CrF6MgRb2 (space group P4/mmm, #123) | r²SCAN+U | theoretical least direct gap: 1.85 eV